[r2SCAN] diamond cubic Si (Fd-3m), interstitial C next to interstitial H, charge 0, C1 symmetry, local vibrational mode: the 5th highest of 7: fraction of the mode's kinetic energy localized on the defect's C atom = 0.69, kinetic energy fraction of the mode localized on a Si neighbor at 1.83 Å from the defect C = 0.13, kinetic energy fraction of the mode localized on a Si neighbor at 1.91 Å from the defect C = 0.08, kinetic energy fraction of the mode localized on a Si neighbor at 1.89 Å from the defect C = 0.05, fraction of the mode's kinetic energy localized on the defect's H atom = 0.04, tilt of the defect C atom's oscillation direction away from ⟨111⟩ = 12 degrees